First-principles data

[DFT (PBEsol)] monoclinic In2Al2N3As (space group Cm, #8), (010) surface, thickness t = 7.0 Å: mean distance to the nearest neighbour = 1.987 Å, distance between the film's outermost nuclei = 6.923 Å, shortest distance between two atoms = 1.789 Å
[DFT (PBEsol)] Li3Au (space group Fm-3m), (110) surface, 8.8 Å film: mean distance to the nearest neighbour = 2.678 Å, distance between the film's outermost nuclei = 7.262 Å, shortest distance between two atoms = 2.636 Å
[DFT (PBE)] SrAg4As2 (space group R-3m), (10-11) surface, 3.9 Å film: mean distance to the nearest neighbour = 2.641 Å, distance between the film's outermost nuclei = 3.423 Å, shortest distance between two atoms = 2.483 Å
[DFT (PBE)] tetragonal WSi2 (space group I4/mmm, #139), (100) surface, thickness t = 8.1 Å: mean distance to the nearest neighbour = 2.564 Å, distance between the film's outermost nuclei = 6.395 Å, shortest distance between two atoms = 2.525 Å